PBEsol gives Co3CuAl3 (Cm) (remark: doubtful) a mean atomic volume of 12.3 Å3/atom. TASK predicts that the (1 0 1) facet of Sr3Al2O6 (tristrontium aluminate) (I4/mmm) (d_slab = 7.4 Å) has an ionization energy of 4.39 eV. r2SCAN+SOC gives the point defect Li_Zn in LaPt4Zn (Cmmm) (substitution level 1/6) a mean density of states in a window of roughly ±0.4 eV centred on EF of 0.439 states/eV per atom. HSE06 predicts that MgSc5Zn4 (P4/mmm) has a mean density of states in a window of roughly ±0.2 eV centred on EF of 0.597 states/eV per atom. PBEsol predicts that the point defect Cu_i (q = 0) in La3CuAl3Si2 (P31m) (cell size N_atoms = 27) has a mean density of states in a window of roughly ±0.4 eV centred on EF of 0.425 states/eV per atom. PBEsol gives the (110) surface of Mg4Ag5Sn (P4/mmm) (9.6 Å film) a surface formation energy of 0.79 J/m^2. r²SCAN predicts that Ge2Sb2SeTe4 (0 1 0) (Cm) (d_slab = 11.8 Å) has an ionization energy of 4.79 eV. HSE06 gives BeHgS2 (11-20) (R3m) (d_slab = 3.7 Å) a mean NN distance of 2.126 Å, a distance between the top and bottom atomic planes of the slab of 2.532 Å and a minimum distance between any two atoms of 2.006 Å.